Calculated properties

r2SCAN+rVV10 gives BaIn2Te4 (space group I4/m, no. 87) a number of 5p electrons per barium atom in filled states of 6.0, an occupied Ba 5p band center relative to the valence band maximum of -13.51 eV, a number of 5s electrons per indium atom in filled states of 1.1, an occupied In 5s band center relative to the valence band maximum of -5.56 eV, a number of 5p electrons per indium atom in filled states of 1.8 and a number of 5s electrons per tellurium atom in filled states of 1.8. r2SCAN meta-GGA gives Pt5Cu2Sn (space group Pbam) a bandwidth of hyperbolic dispersion of 0.00 eV and a mean imaginary part of the interband dielectric function from 800 to 2500 nm of 59. r2SCAN meta-GGA predicts that AcGaRuO6 (space group P-31c, no. 163) has an EFG tensor eigenvalue Vzz for Ga of 5.37 ×10²¹ V/m², a η of the EFG at Ga of 0.05, a magnitude of CQ(Ga) of 22.2 MHz, a frequency of the uppermost Ga NQR line of 11.1 MHz, an EFG tensor eigenvalue Vzz for Ac of 17.9 ×10²¹ V/m² and a η of the EFG at Ac of 0.60. r2SCAN meta-GGA predicts that BaSrY4O8 (space group Pmc21, no. 26) has an energy above hull (E_hull) of 4 meV per atom, a cohesive energy of 6.68 eV per atom and a density ρ of 5.56 g cm⁻³.